At the LDA level, a neutral Sc monovacancy in Sc₂MoAl₃ (R-3m) (24-atom cell, from the pure elements) shows an energy of formation of 3.20 eV. According to rev-vdW-DF2, the (100) facet of TaWMo (Fmm2) (4.8 Å film) has a vacuum work function of 4.19 eV. According to HSE06, a Ni-for-Pt substitution in Zr₃Pt₂AuAl₃ (P31m) (1 in 6) has a substitution energy E_sub of 1.70 eV. At the r²SCAN+SOC level, the (001) facet of padmaite (PdBiSe) (9.6 Å film) shows a vacuum work function of 4.54 eV. At the HSE06 level, the (110) facet of ordered Mg₀.₇₅Zn₀.₂₅Au (P4/mmm) (9.2 Å film) shows a calculated E_gap of 0.00 eV. At the PBEsol level, Mn substituting for Fe in EuFe4Sb12 (Im-3) (1 in 8) (remark: not the ground state) shows a unit-cell edge length a of 9.083 Å and a ⟨d⟩ from the doped site to its 6 NNs of 2.603 Å. According to r²SCAN+SOC, the (110) facet of MgYPdAu (F-43m) (4.8 Å film) (remark: doubtful: it includes the strain energy of another functional's geometry) has a γ_surf of 1.01 J m⁻². At the evGW0@r²SCAN level, Al₅BN₆ (P-62m) shows a calculated E_gap of 4.09 eV. At the HSE06+D3(BJ) level, a neutral Ga vacancy (site 4 of 7) in Ga7AlSe6S2 (P3m1) (48-atom cell) shows a calculated largest Eg near the Fermi energy of 0.775 eV and a calculated gap between the highest occupied and lowest unoccupied levels of 0.000 eV. At the r²SCAN level, La₆P₃As₂Bi (C2/m) shows a unit-cell edge length a of 19.16 Å, a cell parameter along the b axis of 4.376 Å and a unit cell dimension c of 8.817 Å. At the PBEsol level, a neutral Ge antisite on the Sn site in Sr₂SnGe₂ (P4/mbm) (30-atom cell, from the pure elements) (remark: doubtful: the cell's symmetry or starting geometry may have kept it from a lower structure) shows an energy of formation of 0.55 eV. At the PBEsol level, the (100) facet of Fe₂CoNi₃ (Cmmm) (5.2 Å film) shows a maximum site-projected spin moment of 3.028 Bohr magnetons. According to r²SCAN, a neutral Se monovacancy (site 1 of 3) in a sheet of Hf₃TiS₅Se₃ (36-atom cell, from the pure elements) (remark: doubtful) has an energy of formation of 2.19 eV. According to HSE12s, a Se-for-S substitution (site 1 of 3) in La₃MnGaS₇ (P6₃) (1 in 14) (remark: not the ground state) has a calculated largest Eg near the Fermi energy of 2.933 eV, a calculated gap between the highest occupied and lowest unoccupied levels of 2.933 eV, a total spin magnetic moment of the cell of 10 Bohr magnetons and a maximum site-projected spin moment of 4.587 Bohr magnetons. At the PBEsol+SOC level, Rh₂NiSn (Fm-3m) shows a magnetization M of 0.24 Bohr magnetons per atom. In the lab, it shows a saturation moment per atom of 0.15 μB (L2_1 Heusler, 4.2 K, in 66 kOe field). According to PBEsol, the (110) facet of CuBiSF₂ (Cmcm) (14.7 Å film) has an ionization potential (IP) of 5.54 eV. At the HSE06 level, the (100) facet of K₃H₂F (Immm) (7.7 Å film) shows a calculated E_gap of 3.47 eV. According to r²SCAN, the (001) surface of PtAg8 (I4/mmm) (6.0 Å film) has a vacuum work function of 4.38 eV. At the PBEsol level, a (100) film of AgNiO2 (about 10 Å thick (on the ordered crystal's own axes), with S for the outermost O) shows a vacuum work function of 5.27 eV. According to r²SCAN, a Mn-for-Mg substitution in MgTi (P4/nmm) (1 in 18) has a DOS within ~0.4 eV of EF of 0.610 states/eV per atom, a DOS spin polarization near EF of -9.32 % and a maximum site-projected spin moment of 4.250 Bohr magnetons. According to HSE06+D3(BJ), a free-standing 2D crystal of ScBi₄SbTe₉ (Cm) (1 layer) (remark: doubtful) has an ionization potential (IP) of 5.73 eV. According to HSE06, Ag₄Hg₂SeSI₄ (Cm) has a hole effective mass (harmonic mean over directions) of 2.061 m0. At the r²SCAN level, a free-standing 2D crystal of PdTeI₂ shows an ionization potential (IP) of 5.96 eV. According to revTPSS, a neutral Si monovacancy (8-fold site) in C49 TiSi₂ (Cmcm) (30-atom cell, Ti-rich) (remark: doubtful: it includes the strain energy of another functional's geometry) has an energy of formation of 0.70 eV. According to PET-OMat-S (machine-learned potential), a Sc-for-Hf substitution (site 2 of 2) in Hf₂ZrVN₄ (R3m) (1 in 8) (remark: doubtful: the cells may differ in a second way, such as a distortion that only some of them made, so their differences needn't come from the stated change) has a substitution energy E_sub of -0.68 eV. At the r²SCAN level, a Cd-for-Ag substitution in Au₂Ag (Fddd) (1 in 8) shows a substitution energy E_sub of -0.41 eV. At the r²SCAN level, Ti₈CN₄ (R-3m) shows a DOS within ~0.4 eV of EF of 0.524 states/eV per atom. At the PET-OMat-S (machine-learned potential) level, an Ir-for-In substitution in InGaS₃ (P6₁) (1 in 6) shows a substitution energy E_sub of 1.92 eV. At the SOGGA level, the (10-10) facet of Mg₃La₃Ir₂Au (P-62m) (6.5 Å film) (remark: doubtful: it includes the strain energy of another functional's geometry) shows a γ_surf of 1.13 J m⁻². According to PBEsol, the (001) facet of ScNi₈P₂ (C2/m) (6.7 Å film) has a calculated E_gap of 0.00 eV. At the HISS level, ScAu₅ (P-62m) shows a calculated E_gap of 0.00 eV. According to HSE06+D3, a sheet of Ga2SnI6 (R3) (2 layers) has a mean nearest-neighbour distance of 2.635 Å, a vertical height h between the lowest and highest atoms of 12.27 Å and an average interlayer spacing of 8.016 Å.